formula & case & functional & remark & result \\
\hline
non-crystalline InGaZnO$_{4}$ & O atom (bonded to 3 In at 2.05 to 2.09 Å), pristine, quenched model 2 & HSE06 on r2SCAN geometries & such values missed their lab check; a learned potential made the glass & ¹⁷O QCC (C_Q) 5.24 MHz \\
amorphous ternary oxide containing indium and gallium in a mole ratio of 1 to 1 & O atom (bonded to 1 In and 2 Ga; 1.61 Å from the defect) at interstitial H (charge -1; as a hydroxyl; nearest metals Ga at 2.4 Å, Ga at 2.5 Å, Ga at 2.5 Å, Ga at 2.8 Å and In at 2.9 Å) & r2SCAN & such values missed their lab check; a learned potential made the glass; it may ionize in a larger cell; metals trap two of the electrons, and in HSE06 such forms are almost never as stable as charge +1; includes a lasting rearrangement of the glass & ¹⁷O QCC (C_Q) 4.02 MHz; asymmetry η$_{Q}$ of the quadrupole coupling tensor 0.59 \\